* 3C-SiC, N_C-B_C, 3C polytype, charge +1, spin 1/2, about Cs symmetry, nucleus: Si with 3 C at 1.87 to 1.90 Å and 1 B at 1.98 Å, 1.98 Å from the atom with the most spin, mean of 2 alike: r2SCAN on HSE06 geometries (remark: the isotropic part lacks core polarization) Si-29 contact hyperfine constant -16.5 MHz, A_dip(²⁹Si) (A∥ = A_iso + 2A_dip) -14.3 MHz
* diamond cubic Si in Fd-3m, point defect Be_i, charge +1, spin 1/2, about D3d symmetry, nucleus: Si with 4 Si at 2.35 to 2.36 Å, 5.92 Å from the atom with the most spin, mean of 2 alike: PBEsol on HSE06 geometries (remark: rough, as it's sensitive to the k-mesh; the isotropic part lacks core polarization) Si-29 contact hyperfine constant -5.42 MHz, A_dip(²⁹Si) (A∥ = A_iso + 2A_dip) -0.57 MHz
* beta-Si3N4 in P6_3/m, Si_N-Hf_Si, charge 0, spin 1/2, on the N site with 3 Si at a mean 1.74 Å, about C1 symmetry, nucleus: Si with 3 N at 1.71 to 1.88 Å and 1 Si at 2.34 Å, 2.34 Å from the atom with the most spin: r2SCAN on HSE06 geometries (remark: the isotropic part lacks core polarization) Si-29 contact hyperfine constant -5.06 MHz, A_dip(²⁹Si) (A∥ = A_iso + 2A_dip) -9.17 MHz